We ran HSE06 on ZnPb3Te4 [R3m] and found that its cell volume per atom is 41.5 Å^3/atom.
When orthorhombic trifluorophosphine [#40] (at 0.5 GPa) is calculated with LDA, the cell volume per atom is 14.7 Å^3/atom.